baddeleyite-type HfO2, Sr substitutional on Hf, μ_tot(q = -1) = 1 μB, μ_tot(q = -2) = 0 μB
functional: HSE06
remark: one charge is never the lowest (negative U); from an extrapolated curve; such barriers missed their lab check, and real ones can be far lower
Marcus capture barrier (electron capture at charge -1): 1.71 eV